the reaction Rh(MeCp)(chd)(g) + 6 N2H4(g) → Rh(s) + 12 HCN(g) + 27/2 H2(g), chd: 1,3-cyclohexadiene by rev-vdW-DF2 (remark: this method missed its lab check, putting depositions too far uphill) => electronic energy change of the reaction, ΔE 14.07 eV, free energy change of the reaction at 200 °C, 1 bar of each gas -2.17 eV, free energy change of the reaction at 300 °C, 1 bar of each gas -4.78 eV, free energy change of the reaction at 400 °C, 1 bar of each gas -7.42 eV
the reaction MoO2F2(g) + (CH3)2NNH2(g) → Mo(s) + 2 HCN(g) + 2 H2O(g) + 2 HF(g) by rev-vdW-DF2 (remark: this method missed its lab check, putting depositions too far uphill) => electronic energy change of the reaction, ΔE 3.46 eV, free energy change of the reaction at 200 °C, 1 bar of each gas 0.39 eV, free energy change of the reaction at 300 °C, 1 bar of each gas -0.19 eV, free energy change of the reaction at 400 °C, 1 bar of each gas -0.77 eV
reaction Ru(EtCp)(dmpd)(g) + 38 O3(g) → Ru(s) + 14 CO2(g) + 38 O2(g) + 10 H2O(g), dmpd: 2,4-dimethylpentadienyl by RPBE//rev-vdW-DF2 (remark: this method missed its lab check, putting depositions too far uphill) => electronic energy change of the reaction, ΔE -133.83 eV, free energy change of the reaction at 200 °C, 1 bar of each gas -149.18 eV, free energy change of the reaction at 300 °C, 1 bar of each gas -152.51 eV, free energy change of the reaction at 400 °C, 1 bar of each gas -155.76 eV
MoF<sub>6</sub>(g) + 7/4 Si<sub>2</sub>H<sub>6</sub>(g) → MoSi<sub>2</sub>(s) + 3/2 SiF<sub>4</sub>(g) + 21/4 H<sub>2</sub>(g) by r2SCAN+rVV10//rev-vdW-DF2 (remark: this method missed its lab check, putting depositions too far uphill) => electronic energy change of the reaction, ΔE -8.82 eV, free energy change of the reaction at 200 °C, 1 bar of each gas -10.80 eV, free energy change of the reaction at 300 °C, 1 bar of each gas -11.18 eV, free energy change of the reaction at 400 °C, 1 bar of each gas -11.56 eV
reaction Ir(cod)Cp(g) + 13 NH3(g) → Ir(s) + 13 HCN(g) + 43/2 H2(g), cod: 1,5-cyclooctadiene by RPBE//rev-vdW-DF2 (remark: this method missed its lab check, putting depositions too far uphill) => electronic energy change of the reaction, ΔE 25.43 eV, free energy change of the reaction at 200 °C, 1 bar of each gas 7.06 eV, free energy change of the reaction at 300 °C, 1 bar of each gas 4.27 eV, free energy change of the reaction at 400 °C, 1 bar of each gas 1.42 eV
the reaction TiBr4(g) + 4/3 Si3H8(g) → TiSi2(s) + 2 SiBr2(g) + 16/3 H2(g) by rev-vdW-DF2 (remark: this method missed its lab check, putting depositions too far uphill) => electronic energy change of the reaction, ΔE 2.15 eV, free energy change of the reaction at 200 °C, 1 bar of each gas -0.79 eV, free energy change of the reaction at 300 °C, 1 bar of each gas -1.34 eV, free energy change of the reaction at 400 °C, 1 bar of each gas -1.89 eV
the reaction 3 MoH2Cp2(g) + 1/3 Si3H8(g) → Mo3Si(s) + 6 CpH(g) + 4/3 H2(g) by r2SCAN+rVV10//rev-vdW-DF2 (remark: this method missed its lab check, putting depositions too far uphill) => electronic energy change of the reaction, ΔE -0.56 eV, free energy change of the reaction at 200 °C, 1 bar of each gas -3.41 eV, free energy change of the reaction at 300 °C, 1 bar of each gas -4.04 eV, free energy change of the reaction at 400 °C, 1 bar of each gas -4.65 eV
the reaction 2 RuH2(PF3)4(g) + Si3H8(g) → Ru2Si3(s) + 8 PF3(g) + 6 H2(g) by rev-vdW-DF2 (remark: this method missed its lab check, putting depositions too far uphill) => electronic energy change of the reaction, ΔE 0.49 eV, free energy change of the reaction at 200 °C, 1 bar of each gas -7.27 eV, free energy change of the reaction at 300 °C, 1 bar of each gas -8.73 eV, free energy change of the reaction at 400 °C, 1 bar of each gas -10.17 eV
the reaction PtF6(g) + 5/2 SiH4(g) → PtSi(s) + 3/2 SiF4(g) + 5 H2(g) by optB88-vdW//rev-vdW-DF2 (remark: this method missed its lab check, putting depositions too far uphill) => electronic energy change of the reaction, ΔE -17.66 eV, free energy change of the reaction at 200 °C, 1 bar of each gas -19.18 eV, free energy change of the reaction at 300 °C, 1 bar of each gas -19.47 eV, free energy change of the reaction at 400 °C, 1 bar of each gas -19.77 eV
reaction Ni(acac)2(g) + Si2H6(g) → NiSi2(s) + 3 C2H2(g) + 4 CO(g) + 7 H2(g), acac: acetylacetonate by RPBE//rev-vdW-DF2 (remark: this method missed its lab check, putting depositions too far uphill) => electronic energy change of the reaction, ΔE 10.55 eV, free energy change of the reaction at 200 °C, 1 bar of each gas 1.09 eV, free energy change of the reaction at 300 °C, 1 bar of each gas -0.57 eV, free energy change of the reaction at 400 °C, 1 bar of each gas -2.24 eV
reaction Co(acac)2(g) + 2 SiH3N(CH3)2(g) → CoSi2(s) + 2 CH3NCH2(g) + 3 C2H2(g) + 4 CO(g) + 8 H2(g), acac: acetylacetonate by r2SCAN+rVV10//rev-vdW-DF2 (remark: this method missed its lab check, putting depositions too far uphill) => electronic energy change of the reaction, ΔE 16.28 eV, free energy change of the reaction at 200 °C, 1 bar of each gas 5.11 eV, free energy change of the reaction at 300 °C, 1 bar of each gas 3.18 eV, free energy change of the reaction at 400 °C, 1 bar of each gas 1.22 eV
the reaction 5/4 [Al(N(CH3)2)3]2(g) + NiCp(NO)(g) + 1/10 H2(g) → NiAl(s) + 1/2 Al(N(CH3)2)3(g) + AlCp(g) + 3/5 HN(CH3)2(g) + 27/5 CH3NCH2(g) + NH3(g) + H2O(g) by r2SCAN+rVV10//rev-vdW-DF2 (remark: this method missed its lab check, putting depositions too far uphill) => electronic energy change of the reaction, ΔE 7.33 eV, free energy change of the reaction at 200 °C, 1 bar of each gas 0.97 eV, free energy change of the reaction at 300 °C, 1 bar of each gas -0.23 eV, free energy change of the reaction at 400 °C, 1 bar of each gas -1.43 eV
reaction Ti(CH3)2Cp2(g) + 3 [Al(CH3)2Cl]2(g) + 13/2 H2(g) → Al3Ti(s) + 3 Al(CH3)Cl2(g) + 2 CpH(g) + 11 CH4(g) by r2SCAN+rVV10//rev-vdW-DF2 (remark: this method missed its lab check, putting depositions too far uphill) => electronic energy change of the reaction, ΔE -2.66 eV, free energy change of the reaction at 200 °C, 1 bar of each gas -5.39 eV, free energy change of the reaction at 300 °C, 1 bar of each gas -6.11 eV, free energy change of the reaction at 400 °C, 1 bar of each gas -6.78 eV
reaction 2 Ni(Me-amd)2(g) + 1/2 Si2H6(g) → Ni2Si(s) + 4 CH3NC(CH3)NCH2(g) + 7/2 H2(g), Me-amd: N,N'-dimethylacetamidinate by optB88-vdW//rev-vdW-DF2 (remark: this method missed its lab check, putting depositions too far uphill) => electronic energy change of the reaction, ΔE 2.03 eV, free energy change of the reaction at 200 °C, 1 bar of each gas -1.91 eV, free energy change of the reaction at 300 °C, 1 bar of each gas -2.59 eV, free energy change of the reaction at 400 °C, 1 bar of each gas -3.28 eV
the reaction Ni(Me-amd)2(g) + 2 AlH(CH3)2(g) → Ni(s) + 2 Al(Me-amd)(CH3)2(g) + H2(g), Me-amd: N,N'-dimethylacetamidinate by RPBE//rev-vdW-DF2 (remark: this method missed its lab check, putting depositions too far uphill) => electronic energy change of the reaction, ΔE -4.45 eV, free energy change of the reaction at 200 °C, 1 bar of each gas -4.14 eV, free energy change of the reaction at 300 °C, 1 bar of each gas -4.10 eV, free energy change of the reaction at 400 °C, 1 bar of each gas -4.06 eV
reaction 3 Rh(acac)3(g) + 4 SiH3CH3(g) → Rh3Si4(s) + 9 CH3CCH(g) + 35/4 CH2CO(g) + 9/2 CO(g) + 12 H2(g) + 19/4 H2O(g), acac: acetylacetonate by optB88-vdW//rev-vdW-DF2 (remark: this method missed its lab check, putting depositions too far uphill) => electronic energy change of the reaction, ΔE 33.45 eV, free energy change of the reaction at 200 °C, 1 bar of each gas 6.21 eV, free energy change of the reaction at 300 °C, 1 bar of each gas 1.30 eV, free energy change of the reaction at 400 °C, 1 bar of each gas -3.59 eV
reaction 1/2 [RhCl(PF3)2]2(g) + 4/3 Al(CH3)3(g) → RhAl(s) + 1/3 AlCl3(g) + 2 PF3(g) + 4 CH3(g) by rev-vdW-DF2 (remark: this method missed its lab check, putting depositions too far uphill) => electronic energy change of the reaction, ΔE 5.07 eV, free energy change of the reaction at 200 °C, 1 bar of each gas 1.55 eV, free energy change of the reaction at 300 °C, 1 bar of each gas 0.92 eV, free energy change of the reaction at 400 °C, 1 bar of each gas 0.30 eV
reaction Cu(acac)2(g) + 28/9 Al(CH3)3(g) → CuAl2(s) + 10/9 Al(acac)(CH3)2(g) + 8/9 CH2CCHCCH(g) + 16/9 CO(g) + 4/3 H2(g) + 16/3 CH4(g), acac: acetylacetonate by rev-vdW-DF2 (remark: this method missed its lab check, putting depositions too far uphill) => electronic energy change of the reaction, ΔE -0.20 eV, free energy change of the reaction at 200 °C, 1 bar of each gas -4.09 eV, free energy change of the reaction at 300 °C, 1 bar of each gas -4.80 eV, free energy change of the reaction at 400 °C, 1 bar of each gas -5.50 eV
the reaction 3/2 [NiCl2]2(g) + SiCl4(g) + 5 H2(g) → Ni3Si(s) + 10 HCl(g) by r2SCAN+rVV10//rev-vdW-DF2 (remark: this method missed its lab check, putting depositions too far uphill) => electronic energy change of the reaction, ΔE -0.19 eV, free energy change of the reaction at 200 °C, 1 bar of each gas -1.52 eV, free energy change of the reaction at 300 °C, 1 bar of each gas -1.81 eV, free energy change of the reaction at 400 °C, 1 bar of each gas -2.09 eV
the reaction 19/12 TiSi2(s) + TiCpCl3(g) → 19/6 SiC(s) + 11/6 TiC(s) + 3/4 TiCl4(g) + 5/2 H2(g) by rev-vdW-DF2 (remark: this method missed its lab check, putting depositions too far uphill) => electronic energy change of the reaction, ΔE -2.31 eV, free energy change of the reaction at 200 °C, 1 bar of each gas -3.86 eV, free energy change of the reaction at 300 °C, 1 bar of each gas -4.05 eV, free energy change of the reaction at 400 °C, 1 bar of each gas -4.25 eV
net ALD reaction NbI<sub>5</sub>(g) + 13/2 SiH<sub>3</sub>Cl(g) → NbSi<sub>2</sub>(s) + 13/2 H<sub>2</sub>(g) + 13/4 SiH<sub>2</sub>Cl<sub>2</sub>(g) + 5/4 SiI<sub>4</sub>(g) by RPBE//rev-vdW-DF2 (remark: this method missed its lab check, putting depositions too far uphill) => electronic energy change of the reaction, ΔE -1.63 eV, free energy change of the reaction at 200 °C, 1 bar of each gas -3.33 eV, free energy change of the reaction at 300 °C, 1 bar of each gas -3.65 eV, free energy change of the reaction at 400 °C, 1 bar of each gas -3.97 eV
the reaction WO2Cl2(g) + 5/2 Si2H6(g) → WSi2(s) + SiCl2(g) + 2 SiO(g) + 15/2 H2(g) by optB88-vdW//rev-vdW-DF2 (remark: this method missed its lab check, putting depositions too far uphill) => electronic energy change of the reaction, ΔE 2.09 eV, free energy change of the reaction at 200 °C, 1 bar of each gas -2.06 eV, free energy change of the reaction at 300 °C, 1 bar of each gas -2.84 eV, free energy change of the reaction at 400 °C, 1 bar of each gas -3.63 eV
reaction Ru(C2H5)Cp(CO)2(g) → Ru(s) + 11/2 C(s) + CO2(g) + 5/2 CH4(g) by RPBE//rev-vdW-DF2 (remark: this method missed its lab check, putting depositions too far uphill) => electronic energy change of the reaction, ΔE -3.04 eV, free energy change of the reaction at 200 °C, 1 bar of each gas -4.40 eV, free energy change of the reaction at 300 °C, 1 bar of each gas -4.66 eV, free energy change of the reaction at 400 °C, 1 bar of each gas -4.90 eV
reaction 2 TaBr5(g) + 13/3 [Al(CH3)2Cl]2(g) → Ta2Al(s) + 13/3 Al(CH3)Cl2(g) + 10/3 AlBr3(g) + 13 CH3(g) by RPBE//rev-vdW-DF2 (remark: this method missed its lab check, putting depositions too far uphill) => electronic energy change of the reaction, ΔE 23.51 eV, free energy change of the reaction at 200 °C, 1 bar of each gas 11.78 eV, free energy change of the reaction at 300 °C, 1 bar of each gas 9.66 eV, free energy change of the reaction at 400 °C, 1 bar of each gas 7.56 eV